{"formula": "tetragonal HoPd2Si2", "sg": "I4/mmm, #139", "xc": "r2SCAN meta-GGA", "remark": "4f levels left out", "calculated band gap [eV]": 0.00}
{"formula": "triclinic CaCrO3", "sg": "P-1, #2", "xc": "r2SCAN+U", "electron density of states mass [m_e]": 7.6, "effective density of conduction states at 300 K [per cm³]": 5.2e+20, "distance to the next conduction band of its spin [eV]": 0.12, "distance to the conduction bottom of the other spin [eV]": 1.73, "hole mass [m_e]": 4.1, "hole density of states mass [m_e]": 4.2}
{"formula": "monoclinic AuCrO4", "sg": "P21/m, #11", "xc": "r2SCAN+U", "hole mass (along b) [m_e]": 0.21, "hole mass (at 3° from a) [m_e]": 10}
{"formula": "orthorhombic Ba4RhIr2O10", "sg": "Cmc21, #36", "xc": "r2SCAN meta-GGA", "energy above hull [meV/atom]": 0.0, "cohesive energy [eV/atom]": 5.30, "density [g/cm³]": 7.85, "formation energy with spin-orbit coupling [eV/atom]": -2.000}
{"formula": "monoclinic CoPd2Te4", "sg": "C2/m, #12", "xc": "r2SCAN meta-GGA", "plasma frequency [eV]": 3.43, "rms Fermi velocity [×10⁵ m/s]": 4.24, "resistivity times mean free path [×10⁻¹⁶ Ω m²]": 19.1, "lowest plasma frequency [eV]": 2.94, "highest plasma frequency [eV]": 4.01, "resistivity times mean free path along best axis [×10⁻¹⁶ Ω m²]": 14.3}
{"formula": "hexagonal Mg3Rh2CuIn3", "sg": "P-62m, #189", "xc": "r2SCAN meta-GGA", "resistivity times mean free path along worst axis [×10⁻¹⁶ Ω m²]": 14.0}
{"formula": "hexagonal TiVCAs", "sg": "P-6m2, #187", "xc": "r2SCAN meta-GGA", "quadrupole coupling size (V) [MHz]": 0.551, "highest NQR line (V) [MHz]": 0.118, "field gradient Vzz (C) [×10²¹ V/m²]": 0.12, "field gradient's asymmetry (C)": 0.00}
{"formula": "tetragonal TaVMn2", "sg": "P4/mmm, #123", "xc": "r2SCAN meta-GGA", "field gradient Vzz (Ta) [×10²¹ V/m²]": 2.37, "field gradient's asymmetry (Ta)": 0.00, "quadrupole coupling size (Ta) [MHz]": 181, "highest NQR line (Ta) [MHz]": 38.9, "field gradient Vzz (V) [×10²¹ V/m²]": -0.88, "field gradient's asymmetry (V)": 0.00}